Computed values

1. LaIn2BiSe4 (No. 10): PBE0 strong optical absorption onset E_onset at 10 μm⁻¹ 2.174 eV, reflectance R at λ = 589 nm 37.93 %, refractive index at a wavelength of 589 nm 4.174, k at 589 nm 0.356, refractive index at a wavelength of 193 nm 1.189, k at 193 nm 2.321
2. Rb2NaCoH6 (No. 164): mBJ strong optical absorption onset E_onset at 10 μm⁻¹ 5.800 eV, reflectance R at λ = 589 nm 4.673 %, refractive index at a wavelength of 589 nm 1.552, k at 589 nm 0.000, refractive index at a wavelength of 193 nm 1.664, k at 193 nm 1.690
3. chalcopyrite silver gallium disulfide, biaxially strained by +3.6% in the (100) plane: r2SCAN0 strong optical absorption onset E_onset at 10 μm⁻¹ 4.133 eV, reflectance R at λ = 589 nm 16.70 %, refractive index at a wavelength of 589 nm 2.382, k at 589 nm 0.000, refractive index at a wavelength of 193 nm 2.740, k at 193 nm 0.991; vs measured: unstrained AgGaS2 (chalcopyrite, I-42d): refractive index 2.4
4. CaZnCdSeO6 (No. 146): PBEsol (remark: doubtful: the cells may differ in a second way, such as a distortion that only some of them made, so their differences needn't come from the stated change) strong optical absorption onset E_onset at 10 μm⁻¹ 3.041 eV
5. GeZrO3 (No. 99): LAK strong optical absorption onset E_onset at 10 μm⁻¹ 3.872 eV, reflectance R at λ = 589 nm 17.09 %, refractive index at a wavelength of 589 nm 2.410, k at 589 nm 0.000, refractive index at a wavelength of 193 nm 2.534, k at 193 nm 1.695
6. CdZnSSe (P63mc), on the lattice of MgZnSSe: PBEsol strong optical absorption onset E_onset at 10 μm⁻¹ 2.899 eV, reflectance R at λ = 589 nm 23.45 %, refractive index at a wavelength of 589 nm 2.854, k at 589 nm 0.244, refractive index at a wavelength of 193 nm 2.179, k at 193 nm 1.903
7. Li2Ge2S3 (No. 12): HSE06 strong optical absorption onset E_onset at 10 μm⁻¹ 2.464 eV, reflectance R at λ = 589 nm 28.62 %, refractive index at a wavelength of 589 nm 3.292, k at 589 nm 0.164, refractive index at a wavelength of 193 nm 2.074, k at 193 nm 1.718
8. Xe (xenon) (No. 229), under 1 GPa pressure: r2SCAN+D3(BJ) strong optical absorption onset E_onset at 10 μm⁻¹ 7.856 eV, reflectance R at λ = 589 nm 5.907 %, refractive index at a wavelength of 589 nm 1.642, k at 589 nm 0.000, refractive index at a wavelength of 193 nm 1.925, k at 193 nm 0.000; vs measured: Xe (solid, Fm-3m) at ambient pressure: refractive index 1.443 (at 546.1 nm, solid at the triple point)
9. Cd2GeO4 (cadmium orthogermanate) (No. 139): PBEsol (remark: doubtful: two programs disagree under PBEsol) strong optical absorption onset E_onset at 10 μm⁻¹ 2.657 eV
10. Na2CuPS4 (I-42m): SOGGA11 strong optical absorption onset E_onset at 10 μm⁻¹ 1.970 eV, reflectance R at λ = 589 nm 22.35 %, refractive index at a wavelength of 589 nm 2.605, k at 589 nm 0.650, refractive index at a wavelength of 193 nm 2.152, k at 193 nm 1.038
11. Na3CrH6 (C2/m), -1.5% biaxial strain in the (001) plane: r2SCAN strong optical absorption onset E_onset at 10 μm⁻¹ 4.268 eV, reflectance R at λ = 589 nm 9.803 %, refractive index at a wavelength of 589 nm 1.912, k at 589 nm 0.000, refractive index at a wavelength of 193 nm 1.654, k at 193 nm 0.971
12. Mg2Al2O5 (No. 194): TASK strong optical absorption onset E_onset at 10 μm⁻¹ 6.968 eV, reflectance R at λ = 589 nm 5.079 %, refractive index at a wavelength of 589 nm 1.582, k at 589 nm 0.000, refractive index at a wavelength of 193 nm 1.787, k at 193 nm 0.038
13. Cd5S4Se (No. 87), -1% axial strain in the [001] direction: r2SCAN strong optical absorption onset E_onset at 10 μm⁻¹ 2.781 eV, reflectance R at λ = 589 nm 27.83 %, refractive index at a wavelength of 589 nm 3.233, k at 589 nm 0.020, refractive index at a wavelength of 193 nm 1.567, k at 193 nm 1.865
14. YBiC3N6 (No. 8): DD-PBE0 strong optical absorption onset E_onset at 10 μm⁻¹ 3.610 eV, reflectance R at λ = 589 nm 17.25 %, refractive index at a wavelength of 589 nm 2.420, k at 589 nm 0.000, refractive index at a wavelength of 193 nm 1.900, k at 193 nm 1.378
15. Si (elemental silicon) (No. 136): r2SCAN strong optical absorption onset E_onset at 10 μm⁻¹ 2.245 eV, reflectance R at λ = 589 nm 37.72 %, refractive index at a wavelength of 589 nm 4.162, k at 589 nm 0.291, refractive index at a wavelength of 193 nm 1.198, k at 193 nm 2.737; vs measured: Si (Fd-3m): refractive index 3.42 (at 4000 nm)
16. SnGe3SSe3 (I4mm): HSE06 strong optical absorption onset E_onset at 10 μm⁻¹ 1.007 eV, reflectance R at λ = 589 nm 59.18 %, refractive index at a wavelength of 589 nm 5.462, k at 589 nm 3.429, refractive index at a wavelength of 193 nm 1.166, k at 193 nm 1.929
17. hexagonal strontium nickelate, under 6 GPa pressure: GW (G₀W₀@HSE06) strong optical absorption onset E_onset at 10 μm⁻¹ 4.406 eV, reflectance R at λ = 589 nm 16.87 %, refractive index at a wavelength of 589 nm 2.394, k at 589 nm 0.000, refractive index at a wavelength of 193 nm 1.302, k at 193 nm 1.555
18. SiC (carborundum) (No. 156), shear strain of +1.5% between the [11-20] and [0001] directions: SCAN0 strong optical absorption onset E_onset at 10 μm⁻¹ 6.564 eV, reflectance R at λ = 589 nm 17.24 %, refractive index at a wavelength of 589 nm 2.420, k at 589 nm 0.000, refractive index at a wavelength of 193 nm 3.227, k at 193 nm 0.120; vs measured: unstrained SiC (moissanite, P63mc): refractive index 2.67
19. AgGaOS (No. 14): PBEsol strong optical absorption onset E_onset at 10 μm⁻¹ 2.781 eV, reflectance R at λ = 589 nm 21.22 %, refractive index at a wavelength of 589 nm 2.687, k at 589 nm 0.222, refractive index at a wavelength of 193 nm 1.707, k at 193 nm 1.552
20. MgLi2SiS4 (No. 39): r2SCAN strong optical absorption onset E_onset at 10 μm⁻¹ 3.750 eV, reflectance R at λ = 589 nm 15.46 %, refractive index at a wavelength of 589 nm 2.291, k at 589 nm 0.095, refractive index at a wavelength of 193 nm 2.376, k at 193 nm 1.282
21. 2H-tungsten(IV) selenide, shear strain of +3.38% between the [1-100] and [11-20] directions: LDA strong optical absorption onset E_onset at 10 μm⁻¹ 1.913 eV, reflectance R at λ = 589 nm 42.26 %, refractive index at a wavelength of 589 nm 4.590, k at 589 nm 0.740, refractive index at a wavelength of 193 nm 1.815, k at 193 nm 2.380; vs measured: unstrained WSe2 (P63/mmc): refractive index 4.5
22. NaCdF3 (Pm-3m): evGW0@r2SCAN strong optical absorption onset E_onset at 10 μm⁻¹ 8.565 eV, reflectance R at λ = 589 nm 2.035 %, refractive index at a wavelength of 589 nm 1.333, k at 589 nm 0.000, refractive index at a wavelength of 193 nm 1.412, k at 193 nm 0.000
23. Co2CrGaO6 (No. 146): PBEsol strong optical absorption onset E_onset at 10 μm⁻¹ 0.672 eV, reflectance R at λ = 589 nm 40.84 %, refractive index at a wavelength of 589 nm 2.115, k at 589 nm 2.144, refractive index at a wavelength of 193 nm 1.802, k at 193 nm 1.408
24. Li4CdN2 (No. 12), biaxially strained by -2.4% in the (0001) plane: PBEsol strong optical absorption onset E_onset at 10 μm⁻¹ 1.929 eV, reflectance R at λ = 589 nm 32.69 %, refractive index at a wavelength of 589 nm 3.502, refractive index at a wavelength of 193 nm 1.572, k at 193 nm 1.222
25. CdNb2O6 (C2/m), -3.6% biaxial strain in the (001) plane: LAK strong optical absorption onset E_onset at 10 μm⁻¹ 4.706 eV, reflectance R at λ = 589 nm 14.36 %, refractive index at a wavelength of 589 nm 2.220, k at 589 nm 0.000, refractive index at a wavelength of 193 nm 2.258, k at 193 nm 1.425
26. NaZrPO5 (No. 15): DD-r2SCANH strong optical absorption onset E_onset at 10 μm⁻¹ 7.901 eV, reflectance R at λ = 589 nm 6.103 %, refractive index at a wavelength of 589 nm 1.656, k at 589 nm 0.000, refractive index at a wavelength of 193 nm 1.855, k at 193 nm 0.000
27. MgVO3 (No. 63): DSH strong optical absorption onset E_onset at 10 μm⁻¹ 7.580 eV, reflectance R at λ = 589 nm 5.446 %, refractive index at a wavelength of 589 nm 1.609, k at 589 nm 0.000, refractive index at a wavelength of 193 nm 1.759, k at 193 nm 0.000
28. CuNbO3 (No. 148): GW (G₀W₀@HSE06) strong optical absorption onset E_onset at 10 μm⁻¹ 2.348 eV, reflectance R at λ = 589 nm 30.54 %, refractive index at a wavelength of 589 nm 3.471, k at 589 nm 0.009, refractive index at a wavelength of 193 nm 2.793, k at 193 nm 1.057
29. TlAu2PO4 (No. 121): HSEsol strong optical absorption onset E_onset at 10 μm⁻¹ 3.054 eV, reflectance R at λ = 589 nm 18.16 %, refractive index at a wavelength of 589 nm 2.484, k at 589 nm 0.063, refractive index at a wavelength of 193 nm 2.303, k at 193 nm 0.656
30. KCO2H (No. 63), biaxially strained by +2% in the (100) plane: PBEsol strong optical absorption onset E_onset at 10 μm⁻¹ 5.556 eV, reflectance R at λ = 589 nm 5.399 %, refractive index at a wavelength of 589 nm 1.605, k at 589 nm 0.000, refractive index at a wavelength of 193 nm 1.495, k at 193 nm 0.673
31. In3GaP3As (No. 8), in the In3GaP3Sb lattice: HSE06 strong optical absorption onset E_onset at 10 μm⁻¹ 2.259 eV, reflectance R at λ = 589 nm 33.10 %, refractive index at a wavelength of 589 nm 3.674, k at 589 nm 0.350, refractive index at a wavelength of 193 nm 1.575, k at 193 nm 2.693
32. SrGeP2O8 (C2/m), -2.4% biaxial strain in the (001) plane: r2SCAN strong optical absorption onset E_onset at 10 μm⁻¹ 6.761 eV, reflectance R at λ = 589 nm 6.698 %, refractive index at a wavelength of 589 nm 1.698, k at 589 nm 0.000, refractive index at a wavelength of 193 nm 1.975, k at 193 nm 0.046